Calculated properties

When a neutral vacancy on the Se sublattice (site 1 of 3) in SnGe6Se3Te4 (Cm, #8) (42-atom cell, μ_i = μ_i(pure element)) is calculated with r²SCAN+rVV10 (remark: doubtful: it includes the strain energy of another functional's geometry), the ΔE_f is 2.98 eV.
We ran r²SCAN+SOC on a neutral Ta vacancy (9-fold site) in T2-Ta5B2Si (I4/mcm) (32-atom cell, from the pure elements) (remark: doubtful: it includes the strain energy of another functional's geometry) and found that its ΔE_f is 4.78 eV.
When a neutral vacancy on the Ca sublattice in CaPtP (P-3m1, #164) (54-atom cell, μ_i = μ_i(pure element)) is calculated with r²SCAN+SOC (remark: doubtful: it includes the strain energy of another functional's geometry), the ΔE_f is 4.58 eV.
We ran r2SCAN on a neutral W vacancy in WCr2PtN (P4/mmm) (40-atom cell, from the pure elements) and found that its ΔE_f is -0.02 eV.